Computed values

* gaseous TiCl3(OiPr), name: trichloro(isopropoxo)titanium: binary-encounter-Bethe (BEB) theory on Hartree-Fock orbitals with an ωB97M-V threshold (remark: not checked against measurements; Hartree-Fock's electronic state may differ from DFT's) 100 eV total electron ionisation (EI) cross-section 20.0 Å², 200 eV total electron ionisation (EI) cross-section 16.1 Å², 500 eV total electron ionisation (EI) cross-section 9.51 Å², 1000 eV total electron ionisation (EI) cross-section 5.78 Å²
* gaseous GeCl4(NH3), name: amminetetrachlorogermanium: binary-encounter-Bethe (BEB) theory on Hartree-Fock orbitals with an ωB97M-V threshold (remark: not checked against measurements) 100 eV total electron ionisation (EI) cross-section 17.4 Å², 200 eV total electron ionisation (EI) cross-section 13.5 Å², 500 eV total electron ionisation (EI) cross-section 7.74 Å², 1000 eV total electron ionisation (EI) cross-section 4.65 Å²
* gaseous GeOBr, name: bromooxogermanium: binary-encounter-Bethe (BEB) theory on Hartree-Fock orbitals with an ωB97M-V threshold (remark: not checked against measurements; its ionization threshold is unsure) 100 eV total electron ionisation (EI) cross-section 7.66 Å², 200 eV total electron ionisation (EI) cross-section 5.92 Å², 500 eV total electron ionisation (EI) cross-section 3.41 Å², 1000 eV total electron ionisation (EI) cross-section 2.05 Å²
* gaseous MgH(OH), name: hydrido(hydroxo)magnesium: binary-encounter-Bethe (BEB) theory on Hartree-Fock orbitals with an ωB97M-V threshold (remark: not checked against measurements) 100 eV total electron ionisation (EI) cross-section 4.77 Å², 200 eV total electron ionisation (EI) cross-section 3.72 Å², 500 eV total electron ionisation (EI) cross-section 2.17 Å², 1000 eV total electron ionisation (EI) cross-section 1.31 Å²
* gaseous CrCl2, name: chromium dichloride: binary-encounter-Bethe (BEB) theory on Hartree-Fock orbitals with an ωB97M-V threshold (remark: not checked against measurements; Hartree-Fock's electronic state may differ from DFT's) 100 eV total electron ionisation (EI) cross-section 9.22 Å², 200 eV total electron ionisation (EI) cross-section 7.37 Å², 500 eV total electron ionisation (EI) cross-section 4.39 Å², 1000 eV total electron ionisation (EI) cross-section 2.69 Å²
* gaseous CH2=CHCN, name: acrylonitrile: binary-encounter-Bethe (BEB) theory on Hartree-Fock orbitals with an ωB97M-V threshold (remark: not checked against measurements) 100 eV total electron ionisation (EI) cross-section 7.19 Å², 200 eV total electron ionisation (EI) cross-section 5.85 Å², 500 eV total electron ionisation (EI) cross-section 3.50 Å², 1000 eV total electron ionisation (EI) cross-section 2.14 Å²
* gaseous ZnCl2(PH3), name: dichloro(phosphine)zinc: binary-encounter-Bethe (BEB) theory on Hartree-Fock orbitals with an ωB97M-V threshold (remark: not checked against measurements) 100 eV total electron ionisation (EI) cross-section 12.9 Å², 200 eV total electron ionisation (EI) cross-section 10.2 Å², 500 eV total electron ionisation (EI) cross-section 6.14 Å², 1000 eV total electron ionisation (EI) cross-section 3.79 Å²
* gaseous GeS, name: germanium monosulfide: binary-encounter-Bethe (BEB) theory on Hartree-Fock orbitals with an ωB97M-V threshold (remark: not checked against measurements) 100 eV total electron ionisation (EI) cross-section 6.89 Å², 200 eV total electron ionisation (EI) cross-section 4.95 Å², 500 eV total electron ionisation (EI) cross-section 2.69 Å², 1000 eV total electron ionisation (EI) cross-section 1.58 Å²